vdW-DF3-opt2 run on GeTe₂O₈ (space group C2/m, #12) finished: net magnetic moment = 0.0 μB/atom
DFT-HSE06 run on Pb₃Ce₄Zr₃O₂₀ (space group Pmm2, #25) finished: net magnetic moment = 0.0 μB/atom
DFT-r2SCAN run on RhSn₃ (space group Cmce, #64) finished: net magnetic moment = 0.0 μB/atom
r2SCAN+rVV10 run on ordered Sn₀.₅Ge₀.₅Se (space group R3m, #160) finished: net magnetic moment = 0.0 μB/atom
DFT-r2SCAN run on Mg₃Rh₄Al (space group I4₁/amd, #141) finished: net magnetic moment = 0.0 μB/atom
DFT-r2SCAN run on LuTa₂N₂ (space group P3̄m1, #164) finished: net magnetic moment = 0.0 μB/atom
DFT-r2SCAN run on BaCaMgWN₄ (space group Pca2₁, #29) finished: net magnetic moment = 0.0 μB/atom
DFT-r2SCAN run on ScTi₂B₄N (space group R3m, #160) finished: net magnetic moment = 0.0 μB/atom
r2SCAN+rVV10 run on SnI₃ (space group R3̄c, #167) finished: net magnetic moment = 0.0 μB/atom
r2SCAN+rVV10 run on CaMgSn₂S₄ (space group R3m, #160) finished: net magnetic moment = 0.0 μB/atom
DFT-r2SCAN run on Sc₇B₈O₃ (space group R3̄m, #166) finished: net magnetic moment = 0.0 μB/atom
DFT-r2SCAN run on Si₄₁C₃₉ (space group P4̄, #81) finished: net magnetic moment = 0.0 μB/atom
r2SCAN+rVV10 run on HfGeS₃ (space group R3c, #161) finished: net magnetic moment = 0.0 μB/atom
DFT-r2SCAN run on Sc₁₈CO₆N₁₁ (space group Pmm2, #25) finished: net magnetic moment = 0.0 μB/atom
DFT-r2SCAN run on TiTa₄B₁₀ (space group Cmmm, #65) finished: net magnetic moment = 0.0 μB/atom
DFT-r2SCAN run on Hf₃S₄ (space group R3m, #160) (remark: the magnetic order is undecided) finished: net magnetic moment = 0.0 μB/atom
DFT-r2SCAN run on ErMn4Fe2Sn6 (space group Cmm2) (remark: 4f moments left out) finished: net magnetic moment = 0.0 μB/atom
r2SCAN+rVV10 run on Ag₃Au₃Ge₁₀P₁₂ (space group C2, #5) finished: net magnetic moment = 0.0 μB/atom
r2SCAN+rVV10 run on InAs2O6 (space group P-31m) finished: net magnetic moment = 0.0 μB/atom
DFT-r2SCAN run on NaTlAl₂(CN₂)₄ (space group P2₁2₁2, #18) finished: net magnetic moment = 0.0 μB/atom
DFT-r2SCAN run on Re2CoGaGe4 (space group P-4n2) finished: net magnetic moment = 0.0 μB/atom
DFT-r2SCAN run on ZrGeAs (space group P4/nmm, #129) finished: net magnetic moment = 0.0 μB/atom
DFT-r2SCAN run on Ti₂Be₂C₃ (space group P3̄m1, #164) finished: net magnetic moment = 0.0 μB/atom
DFT-r2SCAN run on Si₃₁C₃₃ (space group P3m1, #156) finished: net magnetic moment = 0.0 μB/atom